Task: estimate the MACE-MPA-0 (machine-learned potential) result for potassium sodium niobate (KNaNb₂O₆) [P4mm, tetragonal] (2/2 superlattice).
Answer: volume 13.5 Å³ per atom

Q: What does r²SCAN give for Nb₂Co₂SiGe [P2₁/m, monoclinic] (2/2 superlattice)?
A: The volume is 13.5 Å³ per atom.